Calculated properties

A nearest-neighbor $\mathrm{La_{Al}}$–$\mathrm{V_{O}}$ pair in alpha-Al$_{2}$O$_{3}$ (N↑ − N↓ equivalent to 1 μB at q = +1 and 0 μB at q = 0) was studied in DD-r2SCAN (remark: such values missed their lab check), where its vertical emission energy if radiative (electron capture at charge +1) equals 2.79 eV, its vertical photoionization energy (electron release from charge 0) equals 5.73 eV, its vertical emission energy if radiative (hole capture at charge 0) equals 4.42 eV and its vertical photoionization energy (hole release from charge +1) equals 7.36 eV.
Within DFT-HSE06, interstitial Si in MgZnSe2 in P-4m2 (an ordered alloy) (remark: a lower state may be missing; the guest may have taken a host atom's site; the host's gap may be too narrow; this method missed its lab check) is found to have a transition level above valence band (+4/+2) of 0.80 eV and a transition level below conduction band (+4/+2) of 2.14 eV.
thermal ALD of W on W(110) from WO2Cl2, then Si2H6 (doses: 10 Pa for 2 s then 100 Pa for 10 s, with 5 s purges) was studied in a mean-field microkinetic model on RPBE//rev-vdW-DF2 (worse than guessing on published processes) (remark: this model missed its lab check; some by-products' volatility is assumed; saturation is unsure, as dense layers rebuild the surface; no growth of W, with solid SiO2 favoured; that may be false, as this functional puts deposition too far uphill), where its net W growth per cycle (100 °C) equals 0.00 atoms/nm², its net W growth per cycle (200 °C) equals 0.00 atoms/nm², its net W growth per cycle (300 °C) equals 0.00 atoms/nm² and its net W growth per cycle (400 °C) equals 0.020 atoms/nm².
$\mathrm{Os_{Ti}}$ in tetragonal SrTiO$_{3}$ (charge 0, spin 1, about C1 symmetry, nucleus: O with 1 Ti at 1.89 Å, 1 Os at 2.00 Å and 3 Sr at 2.74 to 2.80 Å, 2.0 Å from the atom with the most spin) was studied in DFT-HSE06 (remark: some of the distortion may be the host's own), where its principal ¹⁷O hyperfine value (smallest in size) equals 2.07 MHz, its principal ¹⁷O hyperfine value (middle in size) equals 3.78 MHz, its principal ¹⁷O hyperfine value (largest in size) equals -4.73 MHz and its core-polarization part of the isotropic ¹⁷O hyperfine coupling equals 1.87 MHz.
Within PBEsol on HSE06 geometries, a nearest-neighbor $\mathrm{Ge_{La}}$–$\mathrm{Si_{La}}$ pair in hexagonal La$_{2}$O$_{3}$ (charge -1, spin 1/2, about C1 symmetry, nucleus: O with 1 Ge at 1.91 Å and 3 La at 2.42 to 2.50 Å, 1.91 Å from the atom with the most spin) (remark: this charge is never the stable one) is found to have an isotropic ¹⁷O hyperfine coupling a of -1.37 MHz, an axial ¹⁷O hyperfine coupling b (A∥ = a + 2b) of -7.17 MHz, a quadrupole coupling eQVzz/h of ¹⁷O of -2.83 MHz and a net spin on the atom (in its Voronoi cell) of 0.057 electrons.
Be/O co-substituted wurtzite Al$_{0.75}$Sc$_{0.25}$N (2.08% of cation sites Be, 2.08% of anion sites O) (fully relaxed, one Al$_{35}$Sc$_{12}$BeN$_{47}$O SQS, lowest unconstrained polarization switching pathway found for 48 f.u.) was studied in r2SCAN+rVV10 (remark: not checked against measurements), where its switching barrier equals 66.9 meV per formula unit.
Be+Zr co-substituted AlN in the zinc blende structure (cation site fractions: Be 12.5%, Zr 12.5%) (zero pressure, one Al$_{36}$Be$_{6}$Zr$_{6}$N$_{48}$ SQS) was studied in HSE06 on r2SCAN+rVV10 geometries (remark: not checked against measurements), where its highest filled level relative to the wurtzite phase's (aligned at the anions) equals -0.40 eV and its lowest empty level relative to the wurtzite phase's (aligned at the anions) equals -0.23 eV.
An ordered monolayer of the thiol C11H25NS (R-SH → RS* + H*, R = 11-aminoundecyl, H* on a surface anion) on adsorbate-free GaN(10-10) was studied in rev-vdW-DF2 (remark: this kind of calculation missed its lab check), where its packing density with the lowest energy per molecule (out of 2.43, 3.04 and 4.06) equals 4.06 molecules/nm².
the reaction Sc(Me-amd)3* → Sc(CH3NC(CH3)NCH2)(Me-amd)2* + H* on Al/Sc-terminated Al3Sc(111) precovered with 2.0 Me-amd per nm² (2.03 nm² cell, Me-amd: N,N'-dimethylacetamidinate) was studied in rev-vdW-DF2 (remark: this method missed its lab check on clean surfaces' barriers; the layer rearranges into a higher form than its reference, and a lower one may exist), where its activation barrier from the adsorbed reactant equals 1.01 eV.
Within RPBE//rev-vdW-DF2, the reaction Rh(acac)(cod)* → Rh(cyclo[CH2CH2CHCHCH2CHCHCH])(acac)* + H* on Rh(111) precovered with 5.1 O per nm² (1.57 nm² cell, acac: acetylacetonate, cod: 1,5-cyclooctadiene) (remark: any barrier to entering the layer is left out) is found to have an energy of the transition state relative to the gas-phase reactant of 2.94 eV.
Within rev-vdW-DF2//r2SCAN+rVV10, the etch step (*O)2SiF2 + H2O(g) → (*O)SiF2(OH) + *OH (H2O breaking the Si-O back bond; once the site has reacted with 1 HF) on amorphous SiO$_{2}$ with a free OH density of 1.4 nm⁻² (Si site, starting coordination 2 F (1.58, 1.58 Å) + 2 O (1.59, 1.61 Å), rupture of the 1.61 Å bond, lateral cell area 1.45 nm²) (remark: r2SCAN+rVV10 missed its lab check on barriers; one patch of a glass that a learned potential made; one site of one small amorphous model; the surface is metastable, as it has a lower form) is found to have an activation barrier (from the adsorbed state) of 1.11 eV, a transition-state energy (relative to the separated reactants) of 0.67 eV, a reverse barrier of 1.50 eV and an overall barrier (largest rise from any state to a later one) of 1.11 eV.
Within PW6B95-D3(BJ)//ωB97X-D3(BJ), the pre-reactive complex for the protonolysis reaction HfF$_{4}$ + CH$_{3}$SH → Hf(CH$_{3}$S)F$_{3}$ + HF in the gas phase (multiplicity = 1) (remark: not checked against measurements) is found to have an enthalpy at 298 K relative to the separated reactants of -57.6 kJ/mol.
Within PBEsol + Kubo-Greenwood, randomly placed W atoms on Al sites in Al in Fm-3m (2.9 per 100 lattice sites, atoms at rest, averaged over directions) is found to have a residual resistivity of 20.0 μΩ cm and a residual resistivity per defect concentration of 6.9 μΩ cm per % of sites.
Within r2SCAN ΔSCF, a Ga atom (with a share of the trapped electrons; neighbours O at 1.87, 1.89 and 1.91 Å; nearest metal In at 2.62 Å; 1.72 Å from the defect) at an O vacancy holding one H (charge -1; as H on metal; the missing O was bonded to 1 In and 2 Ga; nearest metals Ga at 1.7 Å, In at 1.8 Å, Ga at 2.1 Å, Ga at 3.0 Å and Ga at 3.5 Å) in amorphous mixed oxide of indium, gallium and zinc in the atomic proportions 2:3:1 (remark: not checked against measurements; a learned potential made the glass; the structure isn't a minimum in HSE06; metals trap two of the electrons, and in HSE06 such forms are almost never as stable as charge +1; includes a lasting rearrangement of the glass; without the cell's charged background, about 0.2 eV higher per unit of positive charge) is found to have a core-level Ga 2p binding-energy shift (relative to its element's mean in the defect-free film) of -0.45 eV.
Within optB88-vdW//rev-vdW-DF2, the reaction Ru(acac)3* → Ru(acac)2* + acac* on Al-terminated RuAl(100) precovered with 11.2 H per nm² (1.61 nm² cell, acac: acetylacetonate) (remark: the same calculation in rev-vdW-DF2 missed its lab check on clean surfaces' barriers; any barrier to entering the layer is left out) is found to have an energy of the transition state relative to the gas-phase reactant of -4.82 eV.
Within DFT-PBEsol, Mn diffusion along the coincidence interface of Cu(111) with Al-terminated wurtzite AlN(0001) (commensurate 13:9 interface supercell, rotated 13.9°, AlN strained -2.2%/-2.2%) (remark: the same calculation in r2SCAN missed its lab check; an idealized interface) is found to have an energy of the substitutional Mn above the most stable state of Mn there of 0.00 eV and an energy of the pair of substitutional Mn and a vacancy on Cu sites above the most stable state of Mn there of 1.18 eV.